Computed values

crystal; symmetry; case; theory; remark; result
FeRuP2; Pmc21, No. 26; -; PBEsol+DMFT; -; "maximum long-time d-shell magnetic moment in the paramagnetic phase 0.214 μ_B; largest instantaneous d-shell magnetic moment 1.618 μ_B"
Mo3TaSe4Te4; Cm, No. 8; -; rVV10; -; D(E) averaged from about 0.4 eV below to about 0.4 eV above EF 0.378 states/eV per atom
Ag2Ta3; Fmmm, No. 69; -; EAM (force field); doubtful: it relaxed to a cell whose proportions differ from the given one's by over 8%; "GH 46.28 GPa; E_VRH 125.0 GPa; stiffness matrix element C11 173.9 GPa; stiffness matrix element C12 120.5 GPa; stiffness matrix element C13 125.0 GPa; stiffness matrix element C33 163.4 GPa"
In3Ga2P2Sb3; R3m; (11-20) surface, 6.5 Å film; HSE06; -; electron affinity 4.36 eV
dhcp FeH(11-20) surface; P63/mmc, No. 194; 6.5 Å film; HSE06; -; E_vac − EF 3.75 eV
Ga4NiCa; Pmma, No. 51; -; HSE06; -; D(E) averaged from about 0.4 eV below to about 0.4 eV above EF 0.255 states/eV per atom
SnPbPo2; R-3m, No. 166; -; PBEsol; -; mean atomic volume 34.3 Å³ per atom
orthorhombic CuGeO3; Pmma, No. 51; point defect Li_Ge, 1 in 6; rVV10; "not the ground state; doubtful: the moment doesn't fit the electron count, so bands are partly filled on this k-mesh"; "cell spin magnetic moment 5.151 μ_B; maximum spin magnetic moment on a single atom 0.578 μ_B"
CuIn2Bi2; C2/c; Mg substituting for In, 1 in 12; r²SCAN; -; D(E) averaged from about 0.4 eV below to about 0.4 eV above EF 0.385 states/eV per atom
ZnLiBO3; P-1, No. 2; point defect v_O^0 (site 5 of 6), 48-atom cell, from the pure elements; PBEsol; -; defect formation energy 5.33 eV
W11V5; P4/mmm, No. 123; -; r²SCAN+rVV10; -; D(E) averaged from about 0.4 eV below to about 0.4 eV above EF 0.485 states/eV per atom
InSeS; P21/c; Ga substituting for In, 1 in 8; optB88-vdW; doubtful: it includes the strain energy of another functional's geometry; energy of substitution 0.02 eV